| Crystal | Space group | Functional | Cell volume per atom [Å3/atom] |
|---|---|---|---|
| CsScS$_2$ | P-3m1 | DFT-PBEsol | 25.2 |